Calculated properties

PBEsol on HSE06 geometries gives Ni on Ti's site in tetragonal SrTiO3 (space group I4/mcm) (charge -2, spin 1, about C4h symmetry, nucleus: Ti with 6 O at 1.82 to 2.05 Å, 3.85 Å from the atom with the most spin, mean of 6 alike) (remark: hardly checked against measurements for such a metal; some of the distortion may be the host's own) a ⁴⁷Ti isotropic hyperfine coupling constant of -3.43 MHz and an A_dip(⁴⁷Ti) (A∥ = A_iso + 2A_dip) of -0.52 MHz. HSE06 gives Mg at the Ti position complexed with F at the O position (Mg(Ti)–F(O)) in rutile titanium dioxide (space group #136) (charge 0, spin 1/2, about C1 symmetry, nucleus: Ti with 5 O at 1.81 to 2.06 Å and 1 F at 2.09 Å, 2.06 Å from the atom with the most spin) (remark: this charge is never the stable one) a ⁴⁷Ti isotropic hyperfine coupling constant of 3.80 MHz, an A_dip(⁴⁷Ti) (A∥ = A_iso + 2A_dip) of -0.23 MHz, a nuclear quadrupole coupling constant CQ of ⁴⁷Ti of 19.5 MHz, an electric field gradient asymmetry parameter of 0.32, a Voronoi spin population of the atom of -0.022 electrons and a spin-up minus spin-down s occupation in the atom's PAW sphere of -0.001 electrons. HSE06 predicts that N on O's site next to Ti on Hf's site in monoclinic HfO2 (space group P21/c) (charge +2, spin 1/2, on the O site with 3 Hf at a mean 2.08 Å, about C1 symmetry, nucleus: Ti with 6 O at 1.92 to 2.26 Å and 1 N at 2.01 Å, part of the defect, 2.01 Å from the atom with the most spin) (remark: transition-metal guests' couplings missed their lab check; much of the isotropic part may be the PAW potential's error; the orbital term is left out, and may be large) has a ⁴⁷Ti isotropic hyperfine coupling constant of 1.21 MHz. DD-PBE0 on HSE06 geometries predicts that Ti at the Hf position complexed with B at the Si position (Ti(Hf)–B(Si)) in hafnium silicate (HfSiO4) (space group #141) (charge 0, spin 1/2, about Cs symmetry, nucleus: Ti with 8 O at 1.98 to 2.28 Å, part of the defect, 2.03 Å from the atom with the most spin) (remark: transition-metal guests' couplings missed their lab check; a lower, rearranged state exists; much of the isotropic part may be the PAW potential's error; the orbital term is left out, and may be large) has a ⁴⁷Ti isotropic hyperfine coupling constant of 3.55 MHz. PBEsol on HSE06 geometries gives Ti at the Al position complexed with Li at the Al position (Ti(Al)–Li(Al)) in aluminum nitride (AlN) (charge +1, spin 1, about C1 symmetry, nucleus: Ti with 4 N at 1.84 to 1.94 Å, part of the defect, 5.0 Å from the atom with the most spin) (remark: transition-metal guests' couplings missed their lab check; the ground state is unsure) a ⁴⁷Ti isotropic hyperfine coupling constant of -0.36 MHz and an A_dip(⁴⁷Ti) (A∥ = A_iso + 2A_dip) of 0.08 MHz. r2SCAN on HSE06 geometries predicts that Ti at the Hf position complexed with C at the O position (Ti(Hf)–C(O)) in HZO (HfZrO4) (space group #7) (polar orthorhombic phase, Hf and Zr in alternate (001) planes, charge -1, spin 1/2, on the O site with 2 Hf and 1 Zr at a mean 2.11 Å, about C1 symmetry, nucleus: Ti with 1 C at 1.90 Å and 6 O at 2.06 to 2.42 Å, part of the defect, 1.9 Å from the atom with the most spin) (remark: transition-metal guests' couplings missed their lab check; this charge is never the stable one; much of the isotropic part may be the PAW potential's error; the orbital term is left out, and may be large; in a test radical the isotropic part was over 25% off the all-electron value) has a ⁴⁷Ti isotropic hyperfine coupling constant of -0.39 MHz. PBEsol on HSE06 geometries gives Li on Ga's site next to Ti on Ga's site in beta-Ga2O3 (space group C2/m) (charge +2, spin 3/2, on the Ga site with 4 O at a mean 1.84 Å and the Ga site with 6 O at a mean 2.00 Å, about Cs symmetry, nucleus: Ti with 6 O at 1.88 to 2.13 Å, part of the defect, 3.65 Å from the atom with the most spin) (remark: transition-metal guests' couplings missed their lab check; the ground state is unsure) a ⁴⁷Ti isotropic hyperfine coupling constant of 0.07 MHz and an A_dip(⁴⁷Ti) (A∥ = A_iso + 2A_dip) of -0.04 MHz. r2SCAN on HSE06 geometries gives Ti at the Zr position complexed with Si at the Zr position (Ti(Zr)–Si(Zr)) in monoclinic zirconia (space group #14) (charge -1, spin 1/2, about C1 symmetry, nucleus: Ti with 7 O at 2.01 to 2.37 Å and 1 Si at 2.84 Å, part of the defect and with the most spin) (remark: transition-metal guests' couplings missed their lab check; much of the isotropic part may be the PAW potential's error; the orbital term is left out, and may be large; in a test radical the isotropic part was over 25% off the all-electron value) a ⁴⁷Ti isotropic hyperfine coupling constant of 25.3 MHz.